{"formula": "NbZr3O8", "sg": "I4/mmm", "case": "at 4.5 GPa", "xc": "r²SCAN", "volume change [%]": -1.639}
{"formula": "GaInNSb", "sg": "P3m1", "case": "P = 0.5 GPa", "xc": "rVV10", "volume change [%]": -1.149}
{"formula": "Ti3Mo2Cu5", "sg": "P3m1", "case": "P = 5 GPa", "xc": "r²SCAN", "volume change [%]": -3.075}
{"formula": "La2RuAlO6", "sg": "P4/mmm", "case": "at 3 GPa", "xc": "GGA-PBEsol", "volume change [%]": -1.372}